Calculated properties

- tetragonal N₃Nb₄, Mg_{Nb} center (5-fold site), 5% Mg: hybrid DFT (HSE06) density of states within about 0.4 eV of the Fermi energy 0.309 states/eV per atom
- Ti3VO8 in P2/m, N substituting for O (site 4 of 4), 1 in 32: DFT (PBEsol) energy of substitution 3.73 eV
- MnSe (112̄0) in P6₃/mmc, 3.8 Å film: PBEsol+SOC (remark: not the ground state) density of states within about 0.4 eV of the Fermi energy 0.917 states/eV per atom, largest on-site spin moment 3.788 Bohr magnetons, largest single-atom μ_orb (magnitude) 0.032 Bohr magnetons
- CoIrScTi in F4̄3m: DFT (PBEsol) density of states within about 0.4 eV of the Fermi energy 0.673 states/eV per atom, spin polarization around the Fermi energy 19.82 %, largest on-site spin moment 1.003 Bohr magnetons
- Pb₃Se₄Zn in Pm3̄m: hybrid DFT (HSE06) atomic volume 27.2 Å^3/atom
- 2H-MoS₂ in P6₃/mmc, Pt_{Mo} center, 1 in 8: GFN1-xTB (tight binding) (remark: doubtful: it relaxed to a cell whose proportions differ from the given one's by over 8%) calculated HOMO-LUMO energy gap ΔEHL 0.023 eV
- CaNi₂Sb₂Zr in R3m: SevenNet-l3i5 (machine-learned potential) C44 39.97 GPa, VRH Poisson's ratio 0.324, polycrystalline longitudinal sound velocity 4.463 km/s, S-wave velocity of the polycrystalline material 2.278 km/s, θD from elastic constants 276.9 K
- GdFeO3-type LaO₃Ti, Sr_{La} center, 1 in 8: hybrid DFT (HSE06) energy of substitution -0.30 eV
- Cr₃N₇Ti₂Zr₂ in R3m, C_{N} center (site 1 of 7), 4.76% C: DFT (r2SCAN) a-axis lattice constant 3.069 Å, unit cell dimension c 51.61 Å, mean dopant-site bond length (CN = 6) 2.151 Å, relative variation of the volume per atom 0.323 %
- LaLuSc₂Se₆ in P3m1, neutral La_{Sc} center (site 2 of 2), 30-atom cell: hybrid DFT (HSE06) calculated largest Eg near the Fermi energy 1.603 eV, calculated HOMO-LUMO energy gap ΔEHL 1.603 eV
- Co₃Ir₃Ru in P6₃/m, neutral Va_{Ru} center, 28-atom cell: DFT (PBEsol) average displacement of first-nearest-neighbor atoms away from the defect site -0.022 Å, largest displacement magnitude among host-lattice atoms 0.050 Å
- ordered PtS₀.₅Se₁.₂₅Te₀.₂₅ in P3m1, neutral Va_{Se} center (site 2 of 5), 36-atom cell, from the pure elements: r²SCAN+D3(BJ) formation energy 2.07 eV
- CrCsF₆Mn in P312, neutral Mnᵢ center, 27-atom cell: DFT (r2SCAN) largest displacement magnitude among host-lattice atoms 0.746 Å
- W in Im-3m, Gd substituting for W, 1 in 32: DFT (r2SCAN) (remark: doubtful) density of states within about 0.4 eV of the Fermi energy 0.386 states/eV per atom
- LuF3 in Pm-3m, neutral F vacancy, 32-atom cell, Lu-rich: hybrid DFT (HSE06) formation energy 1.19 eV
- LaO₆PbSb in P312: r²SCAN+rVV10 calculated energy band gap 2.82 eV
- TlAu3O6 in C2/m, sheet, 1 layer: SevenNet-0+D3(BJ) (machine-learned potential) cleavage energy 0.63 J/m²
- Ge₂NiYZn in I4̄m2: DFT (PBEsol) lowest ω_opt(Γ) (< 0 if imaginary) 56.00 cm-1
- Sc2CoAl4Ge2 in I4/mmm, In substituting for Ge, 1 in 8: vdW-DF3-opt1 density of states within about 0.4 eV of the Fermi energy 0.323 states/eV per atom
- Ca₂Ni₃Si₄Zn in P4̄m2, neutral Va_{Si} center (site 3 of 3), 30-atom cell, from the pure elements: DFT (LDA) (remark: doubtful: it includes the strain energy of another functional's geometry) formation energy 2.27 eV
- GaAl4N2As3 in R3m: r²SCAN+rVV10+SOC density of states within about 0.2 eV of the Fermi energy 0.059 states/eV per atom
- AsSCl in P3m1: r²SCAN+D3(BJ) C33 32.83 GPa, C44 9.46 GPa, VRH Poisson's ratio 0.280
- CoIr₈ (100) in I4/mmm, 12.1 Å film: DFT (r2SCAN) (remark: doubtful) surface energy σ 2.96 J/m²
- BaCoO3 in Cmcm, (100) surface, 11.4 Å film: hybrid DFT (HSE06) magnetization M 0.60 Bohr magnetons per atom